| formula | system | functional | remark | result |
|---|---|---|---|---|
| Si substituting for Mo at the coincidence interface of tetragonal MoSi2(110) with TiN(001) | interface area per antisite atom 1.06 nm², commensurate at 6:12 surface cells, 1.7° twist, TiN strains 2.7% / -3.8% | DFT-r2SCAN | not checked against measurements; an idealized interface, with no sites tried inside the TiN | free-surface segregation energy from a substitutional site in bulk MoSi2 (negative if bound) (antisite atom on the MoSi2 fracture surface) -4.86 eV |
| Cl substituting for Si at the coincidence interface of tetragonal MoSi2(110) with Si-terminated 3C-SiC(111) | 1 solute per 0.71 nm², 4:9 surface unit cell match, twist angle 0.1°, SiC strain -2% and -2.3% | DFT-r2SCAN | not checked against measurements; an idealized interface, with no sites tried inside the SiC; includes a transfer of charge that parted faces wouldn't have | free-surface segregation energy from a substitutional site in bulk MoSi2 (negative if bound) (solute on the SiC fracture surface) -5.93 eV |
| Cl substituting for Mo at the coincidence interface of tetragonal MoSi2(110) with Ti(0001) | one solute per 0.71 nm² of interface, lattice-matched at 4:9 surface cells with a 0.1° twist, mismatch strain of 2.8% and 2.5% taken up by Ti | DFT-r2SCAN | not checked against measurements; an idealized interface, with no sites tried inside the Ti; the conductor would break within itself first | free-surface segregation energy from a substitutional site in bulk MoSi2 (negative if bound) (solute on the MoSi2 fracture surface) -6.86 eV |
| Mo-site Si at the commensurate MoSi$_{2}$(110)/TaN(0001) heterointerface, with tetragonal MoSi$_{2}$ and Ta-terminated TaN of WC type | interface area per antisite atom 0.71 nm², commensurate at 4:9 surface cells, 0.1° twist, TaN strains 2.8% / 2.5% | DFT-r2SCAN | not checked against measurements; an idealized interface, with no sites tried inside the TaN; the host has moments that may be an artifact; the conductor would break within itself first | free-surface segregation energy from a substitutional site in bulk MoSi2 (negative if bound) (antisite atom on the TaN fracture surface) -5.32 eV |
| Cl substituting for Mo at the coincidence interface of tetragonal MoSi2(110) with β-Si3N4(0001) | 1 solute per 0.53 nm², 3:1 surface unit cell match, twist angle 29.9°, Si$_{3}$N$_{4}$ strain 3.1% and 2.8% | DFT-r2SCAN | not checked against measurements; an idealized interface, with no sites tried inside the Si3N4; the fracture surfaces are metastable | free-surface segregation energy from a substitutional site in bulk MoSi2 (negative if bound) (solute on the MoSi2 fracture surface) -6.89 eV |
| B substituting for Si at the metastable form of the coincidence interface of tetragonal MoSi2(110) with O-terminated α-quartz SiO2(0001) | 1 solute per 1.59 nm², 9:7 surface unit cell match, twist angle 19°, SiO$_{2}$ strain 4.4% and 4% | DFT-r2SCAN | not checked against measurements; an idealized interface, with no sites tried inside the SiO2; the partner has distorted; the clean interface may be only metastable; the host has moments that may be an artifact; a lower, rearranged form isn't counted; the conductor would break within itself first; the fracture surfaces are metastable; the bare oxygen-rich face may have a lower form | free-surface segregation energy from a substitutional site in bulk MoSi2 (negative if bound) (solute on the MoSi2 fracture surface) -1.28 eV |
| S substituting for Si at the coincidence interface of tetragonal MoSi2(110) with two sheets of graphene | one solute per 0.71 nm² of interface, 4:13 surface-cell match, rotation angle 13.9°, graphene under 2.1% and 1.8% in-plane strain | r²SCAN+rVV10 | not checked against measurements; an idealized interface, with no sites tried inside the graphene | free-surface segregation energy from a substitutional site in bulk MoSi2 (negative if bound) (solute on the MoSi2 fracture surface) -2.71 eV |
| Si substituting for Mo at the coincidence interface of tetragonal MoSi2(110) with N-terminated wurtzite AlN(000-1) | one antisite atom per 0.71 nm², matched at 4:9 surface cells, rotated by 0.1°, AlN strained by -2.8% and -3.1% | DFT-r2SCAN | not checked against measurements; an idealized interface, with no sites tried inside the AlN; the conductor would break within itself first; the fracture surfaces are metastable | free-surface segregation energy from a substitutional site in bulk MoSi2 (negative if bound) (antisite atom on the MoSi2 fracture surface) -7.00 eV |
| S substituting for Si at the coincidence interface of tetragonal MoSi2(110) with bcc Ta(110) | one solute per 1.06 nm² of interface, lattice-matched at 3:7 surface cells with a 24.7° twist, mismatch strain of 1.4% and -3.1% taken up by Ta | DFT-r2SCAN | not checked against measurements; an idealized interface, with no sites tried inside the Ta; the conductor would break within itself first | free-surface segregation energy from a substitutional site in bulk MoSi2 (negative if bound) (solute on the Ta fracture surface) -4.38 eV |